{"compound": "glassy InGaZnO4", "system": "O atom (bonded to 2 In, 1 Ga and 1 Zn; 3.34 Å from the defect) at interstitial H (charge -1; as H on metal; nearest metals Ga at 1.6 Å, Zn at 1.7 Å, In at 2.9 Å, Zn at 3.0 Å and Zn at 3.5 Å)", "method": "r2SCAN", "remark": "such values missed their lab check; a learned potential made the glass; usually not the lowest form at this charge; includes a lasting rearrangement of the glass", "nuclear quadrupole coupling constant C_Q of ¹⁷O [MHz]": 1.42, "quadrupolar asymmetry": 0.34}